First-principles data

B2GP-PLYP-D3(BJ)//ωB97X-D3(BJ) gives dissociative electron ionisation of an isolated C6F14 molecule giving neutral CF3CF2CFCF2CF2CF3, F⁺ and 2 outgoing electrons (parent molecule: perfluorohexane) (remark: this method's mean absolute error is over its lab check's limit) a thermochemical threshold energy at 0 K of 22.08 eV. r2SCAN on r2SCAN+rVV10 geometries predicts that intact adsorbed ZrCl4 on a-Si3N4 with 4.3 NH2/nm² and 4.3 NH/nm² (adsorbed at a surface density of 0.86 × 10¹⁴ per cm²) (remark: one small patch, and a learned potential made the glass; the surface is metastable, as it has a lower form) has a shift of the vacuum level by the adsorbate (relative to the adsorbate-free surface) of 1.72 eV. ωB97X-D3(BJ) gives gaseous CHI3 (name: triiodomethane) a C-H distance of 1.082 Å, a C-I distance (center to ligand) of 2.109 Å, a H-C-I angle of 107 degrees and a I-C-I angle of 112 degrees. transition-state theory on r2SCAN+rVV10 predicts that the reaction [C6H3N3]H* + RuO4 → [C6H3N3]ORuO2(OH)* at a full inhibitor layer of benzotriazole (bound by benzotriazole → C6H4N3* + ½ H2; 5.0 per nm²), less one molecule per cell, on bare TiN(100) (1.78 nm² cell, gas at 10 Pa) (remark: not checked against measurements; the adsorbed precursor is ionized, so this holds only at about one per cell; with estimated vibrations) has a log10 of the net rate per site in s⁻¹, ignoring competing reactions (150 °C) of -4.4, a log10 of the net rate per site in s⁻¹, ignoring competing reactions (250 °C) of -3.5 and a log10 of the net rate per site in s⁻¹, ignoring competing reactions (350 °C) of -2.9. r2SCAN+rVV10 predicts that substitutional N on the S site in freestanding 2H-WS2 monolayer (remark: not checked against measurements) has a formation energy when neutral (from N2 gas and α-S) of 1.68 eV. HSE06 predicts that H(i)-Mg(Si) in 4H-CSi (4H polytype, charge +1, spin 1, on the quasi-cubic site of Si, about Cs symmetry, nucleus: Si with 4 C at 1.86 to 1.88 Å, 1.86 Å from the atom with the most spin, mean of 2 alike) (remark: the isotropic part lacks core polarization) has an isotropic ²⁹Si hyperfine coupling a of 12.3 MHz and an axial ²⁹Si hyperfine coupling b (A∥ = a + 2b) of -0.57 MHz. BEEF-vdW on rescaled rev-vdW-DF2 geometries predicts that As in place of one Ti atom 1.8 Å below the Si-terminated C54-TiSi2(111) surface (axes a < b < c, As relaxes off the site) (remark: the same calculation in rev-vdW-DF2 missed its lab check on pure metals; the clean surface is partly reconstructed; metastable, as the impurity lies lower away from the site) has a substitution energy (As taken from gaseous AsH3 minus 3/2 H2, Ti returned to solid Ti) of 2.34 eV and a segregation energy (from the like site 4.7 Å deep, negative if this site is favored) of -1.36 eV. ωB97X-D3(BJ) gives gaseous TaMe3⁻ (doublet, anion of: trimethyltantalum) (remark: a ground state's spin is unsure) a Ta-C distance (center to ligand) of 2.194 Å, a smallest C-Ta-C angle of 99 degrees and a largest C-Ta-C angle of 131 degrees. RPBE ΔSCF on r2SCAN+rVV10 geometries predicts that a C atom (bonded to 4 C) of intact adsorbed tBuCOOH on 0.25 ML O(hcp)/Ru(0001)-(2×2) (adsorbed at a surface density of 0.99 × 10¹⁴ per cm²) (remark: its lab check passed, but had no case like this; the hole is probably overscreened in this small cell) has a core-level C 1s binding energy (from the Fermi level, calibrated to one measured line) of 285.66 eV. r2SCAN gives a F(O) center in low quartz (O2Si) (spin state with total moment 0 μB for defect charge +1 and 1 μB for defect charge 0) (remark: one charge is never the lowest (negative U); such energies were too low in their lab check) a vertical photoionization energy (electron release from charge 0) of 5.19 eV and a vertical emission energy if radiative (hole capture at charge 0) of 1.42 eV. TASK predicts that near-interfacial C-site Si in the SiO2/4H-SiC(11-20) system (0.3 Å into the 4H-SiC from interface 2, at a site bonded to 1 O + 3 Si) (remark: one site in one model; includes a wider rearrangement of the stack; its depth differs with its charge; the same calculation in HSE06 missed its lab check) has a transition level above valence band of 4H-SiC (+2/+1) of 0.54 eV. HSE06 on r2SCAN+rVV10 geometries gives wurtzite-type ZnO with magnesium substituted on 16.7% of the cation sites ((0001) epitaxial film, -2% biaxial strain, alloy modeled by one Zn40Mg8O48 SQS) (remark: this method missed its lab check) a calculated band gap (counting any defect levels) of 2.9 eV. r2SCAN+rVV10 gives a pseudomorphic Rh overlayer on Pd(110) (remark: this method missed its lab check on wetting; the program warned about an electronic state; the slab's magnetism may be an artefact) an energy per atom to add monolayer 1 from the unstrained bulk metal (negative if it wets) of 0.53 eV, a change in surface energy from the first monolayer, against the bulk metal of 0.80 J/m² and a binding energy per atom of the first monolayer against free atoms (positive if bound) of 5.25 eV. ωB97M-V//ωB97X-D3(BJ) gives gaseous InMe2(OH2) (name: aquadimethylindium) a change in the cation's energy on relaxing from the neutral's geometry of -1.36 eV and a change in the anion's energy on relaxing from the neutral's geometry (the anion is in loosely held pieces) of -0.75 eV. RPBE//r2SCAN+rVV10 gives the reaction O-H* + GaEt3 → O-GaEt2* + C2H6 (first ligand exchange) on hydroxylated wurtzite ZnO(0001) (5.6 bridging OH nm⁻²) (1.08 nm² simulation cell) (remark: r2SCAN+rVV10 missed its lab check on barriers; the polar slab has an unscreened field) an activation barrier (from an intermediate) of 1.05 eV, a transition-state energy (relative to the separated reactants) of 0.41 eV and a reverse barrier (from the adsorbed products) of 1.38 eV. r2SCAN+rVV10 gives wurtzite AlN co-doped with Zn (16.7% of cation sites) and Zr (16.7% of cation sites) ((0001) epitaxial film, +1% biaxial strain, alloy modeled by one Al32Zn8Zr8N48 SQS) a mean Born effective charge of N (perpendicular to c) of -2.72 e and a mean Born effective charge of N (along c) of -2.91 e.